PET-OMat-S (machine-learned potential) gives NiPd5Si3 (space group I-4m2) a frequency of the lowest Γ-point optical mode (negative values denote imaginary frequencies) of 77.49 cm⁻¹.

PET-MAD-S 1.6 (machine-learned potential) gives orthorhombic Rb₂CuPo₂ (space group Ibam) a frequency of the lowest Γ-point optical mode (negative values denote imaginary frequencies) of 31.00 cm⁻¹.

SevenNet-l3i5 (machine-learned potential) predicts that tetragonal SrTiSb (strontium titanium antimonide) (space group I4/mmm) (remark: doubtful: it relaxed to a cell whose proportions differ from the given one's by over 8%) has a frequency of the lowest Γ-point optical mode (negative values denote imaginary frequencies) of 63.87 cm⁻¹.

MACE-MPA-0 (machine-learned potential) gives monoclinic K₂CP₂ (space group C2/m) a frequency of the lowest Γ-point optical mode (negative values denote imaginary frequencies) of 17.17 cm⁻¹.

MACE-MPA-0 (machine-learned potential) gives rhombohedral Sc-Rh-Ni-Ga compound Sc₄RhNi₂Ga (space group R-3m) a frequency of the lowest Γ-point optical mode (negative values denote imaginary frequencies) of 80.97 cm⁻¹.

WC predicts that orthorhombic Na₂SnBr₄ (sodium tin bromide) (space group Cmmm) has a frequency of the lowest Γ-point optical mode (negative values denote imaginary frequencies) of 41.90 cm⁻¹.

SevenNet-l3i5 (machine-learned potential) predicts that tetragonal Ti-Fe-Ir compound Ti₂FeIr (space group P4/mmm) has a frequency of the lowest Γ-point optical mode (negative values denote imaginary frequencies) of 68.64 cm⁻¹.

DFT-PBEsol gives monoclinic Mn-Nb compound MnNb₄ (space group C2/m) a frequency of the lowest Γ-point optical mode (negative values denote imaginary frequencies) of 112.1 cm⁻¹.

SevenNet-l3i5 (machine-learned potential) predicts that Hg5ZnSe5Te (space group Pmm2) has a frequency of the lowest Γ-point optical mode (negative values denote imaginary frequencies) of 19.42 cm⁻¹.

PET-OMat-S (machine-learned potential) gives rhombohedral K₄NiP₂ (potassium nickel phosphide) (space group R-3m) (remark: not the ground state) a frequency of the lowest Γ-point optical mode (negative values denote imaginary frequencies) of 59.42 cm⁻¹.

MACE-MPA-0 (machine-learned potential) gives monoclinic Y₆CSb₂S₃ (space group C2/m) a frequency of the lowest Γ-point optical mode (negative values denote imaginary frequencies) of 47.08 cm⁻¹.

DFT-r2SCAN gives a 2D sheet of TaSSe (+3% uniaxial strain along a shortest lattice vector) a frequency of the lowest Γ-point optical mode (negative values denote imaginary frequencies) of 157.2 cm⁻¹.

MACE-MPA-0 (machine-learned potential) gives tetragonal SnMg₄O₅ (tin magnesium oxide) (space group I4/mmm) a frequency of the lowest Γ-point optical mode (negative values denote imaginary frequencies) of -346.4 cm⁻¹.

SevenNet-l3i5 (machine-learned potential) predicts that HfIrNiSi2 (space group Cccm) has a frequency of the lowest Γ-point optical mode (negative values denote imaginary frequencies) of 21.80 cm⁻¹.

PET-MAD-S 1.6 (machine-learned potential) predicts that tetragonal Cd₂SnS₂Te (space group I4/mmm) has a frequency of the lowest Γ-point optical mode (negative values denote imaginary frequencies) of -86.95 cm⁻¹.

SevenNet-l3i5 (machine-learned potential) predicts that orthorhombic FePtNi₂Si₅ (iron platinum nickel silicide) (space group Imm2) has a frequency of the lowest Γ-point optical mode (negative values denote imaginary frequencies) of 20.90 cm⁻¹.

rev-vdW-DF2 predicts that TaMo2S5Te (space group P3m1) has a frequency of the lowest Γ-point optical mode (negative values denote imaginary frequencies) of 20.76 cm⁻¹.

rVV10 predicts that trigonal HfVSe₃Te (space group P3m1) has a frequency of the lowest Γ-point optical mode (negative values denote imaginary frequencies) of 23.36 cm⁻¹.

MACE-MPA-0 (machine-learned potential) gives monoclinic ordered In₂S₀.₅Te₂.₅ (space group C2/m) a frequency of the lowest Γ-point optical mode (negative values denote imaginary frequencies) of -50.28 cm⁻¹.

DFT-PBEsol predicts that monoclinic Mg₂TaN₃ (magnesium tantalum nitride) (space group C2/m) has a frequency of the lowest Γ-point optical mode (negative values denote imaginary frequencies) of 51.81 cm⁻¹.

DFT-PBEsol predicts that ZnCN2 (space group I-42d) has a frequency of the lowest Γ-point optical mode (negative values denote imaginary frequencies) of 54.56 cm⁻¹, an orientationally averaged electronic relative permittivity εr,∞ of 3.675, an isotropically averaged refractive index n(λ → ∞) of 1.917 and a refractive index difference ne − no of 0.481.

DFT-r2SCAN predicts that orthorhombic CsAgSe (cesium silver selenide) (space group Cmcm) has a frequency of the lowest Γ-point optical mode (negative values denote imaginary frequencies) of 20.34 cm⁻¹.

r²SCAN+D4 gives rhombohedral Li₆UO₆ (lithium uranium oxide) (space group R-3m) (+1% biaxial strain in the (0001) plane) a frequency of the lowest Γ-point optical mode (negative values denote imaginary frequencies) of 40.61 cm⁻¹, an orientationally averaged electronic relative permittivity εr,∞ of 3.038, an isotropically averaged refractive index n(λ → ∞) of 1.743 and a refractive index difference ne − no of -0.071.

DFT-PBEsol predicts that cubic Li₂ZnTi₃O₈ (lithium zinc titanium oxide) (space group P2₁3) (+1.6% biaxial strain in the (001) plane) has a frequency of the lowest Γ-point optical mode (negative values denote imaginary frequencies) of 87.25 cm⁻¹, an orientationally averaged electronic relative permittivity εr,∞ of 4.978 and an isotropically averaged refractive index n(λ → ∞) of 2.231.